Calculated properties

| Crystal | Functional | Result |
|---|---|---|
| O/Be(1 ML)/Cu(111) (ε = -3%) | PET-MAD (a learned potential) | adsorption energy E_ads of O at 1/4 monolayer -5.49 eV; differential O adsorption energy from 1/4 to 1/2 ML -6.26 eV; adsorption energy E_ads of the O added between 1/2 and 1 ML -6.13 eV; ω⊥ of adsorbed O at θ = 1/4 ML 404 cm^-1 |
| Σ17(223) copper grain boundary with sulfur in interstice 3 and the host atoms at both the large-volume site and the small-volume site removed | PET-MAD (a learned potential) | mean segregation energy ΔE_seg per point defect -0.768 eV; excess free volume 0.769 Å |